First-principles data

- amorphous oxide of Ga and Zn in the atomic ratio 1:5, 11 O atoms (those within 4 Å of the defect) at an O vacancy (charge +2; the missing O was bonded to 1 Ga and 2 Zn; nearest metals Zn at 2.2 Å, Zn at 2.3 Å, Ga at 2.7 Å, Ga at 3.1 Å and Zn at 3.3 Å): DFT (r2SCAN) (remark: not checked against measurements; a learned potential made the glass; includes a lasting rearrangement of the glass; without the cell's charged background, about 0.2 eV higher per unit of positive charge) mean initial-state O 1s binding-energy shift (relative to the same atoms without the defect) 0.12 eV
- amorphous oxide of Ga and Zn in the atomic ratio 2:1, 12 O atoms (those within 4 Å of the defect) at an O vacancy holding one H (charge -1; as H on metal; the missing O was bonded to 3 Ga; nearest metals Ga at 1.5 Å, Ga at 2.0 Å, Zn at 2.7 Å, Ga at 2.8 Å and Zn at 3.4 Å): DFT (r2SCAN) (remark: not checked against measurements; a learned potential made the glass; metals trap two of the electrons; without the cell's charged background, about 0.2 eV higher per unit of positive charge) mean initial-state O 1s binding-energy shift (relative to the same atoms without the defect) -0.14 eV
- a-InGaZnO (In:Ga:Zn = 2:3:1), 12 non-hydroxyl O atoms (those within 4 Å of the defect) at interstitial H (charge -1; as a hydroxyl; nearest metals Zn at 2.4 Å, Ga at 2.6 Å, In at 2.7 Å, In at 2.8 Å and Ga at 3.0 Å): DFT (r2SCAN) (remark: not checked against measurements; a learned potential made the glass; it may ionize in a larger cell; metals trap two of the electrons, and in HSE06 such forms are almost never as stable as charge +1; without the cell's charged background, about 0.2 eV higher per unit of positive charge) mean initial-state O 1s binding-energy shift (relative to the same atoms without the defect) -0.09 eV
- amorphous HfO2 between TiN(111) electrodes with 5.2 more O per nm², model's 37 O atoms bonded to four Hf in the amorphous HfO2 in a stack: PBEsol on r2SCAN geometries (remark: atoms' shifts narrowly missed their lab check; one small model of the interface; the stack has a lower, rebuilt form; the shift's zero is unsure by a few tenths of an eV) mean initial-state O 1s binding-energy shift (relative to the mean line 3 to 5.5 Å from the metal in the amorphous HfO2) 0.12 eV, lowest initial-state O 1s binding-energy shift (relative to the mean line 3 to 5.5 Å from the metal in the amorphous HfO2) -0.60 eV, highest initial-state O 1s binding-energy shift (relative to the mean line 3 to 5.5 Å from the metal in the amorphous HfO2) 0.56 eV
- HfO2/SiO2 on Si0.5Ge0.5(001) strained to Si, model's 6 O atoms bonded to one Hf and one Si in the amorphous SiO2 on the channel's lower face in a stack: PBEsol on HSE06 geometries (remark: atoms' shifts narrowly missed their lab check; one small model of the interface; the alloy is an ordered stand-in; includes this model's interface dipole) mean initial-state O 1s binding-energy shift (relative to the mean line inside the amorphous SiO2 on the channel's upper face) -0.72 eV, lowest initial-state O 1s binding-energy shift (relative to the mean line inside the amorphous SiO2 on the channel's upper face) -0.83 eV, highest initial-state O 1s binding-energy shift (relative to the mean line inside the amorphous SiO2 on the channel's upper face) -0.55 eV
- a-InGaZnO (In:Ga:Zn = 2:1:2), 11 O atoms (those within 4 Å of the defect) at an O vacancy holding one H (charge +1; as H on metal; the missing O was bonded to 3 In and 1 Zn; nearest metals In at 1.8 Å, Zn at 2.0 Å, In at 2.2 Å, Ga at 3.5 Å and Zn at 3.7 Å): DFT (r2SCAN) (remark: not checked against measurements; a learned potential made the glass; includes a lasting rearrangement of the glass; without the cell's charged background, about 0.2 eV higher per unit of positive charge) mean initial-state O 1s binding-energy shift (relative to the same atoms without the defect) 0.10 eV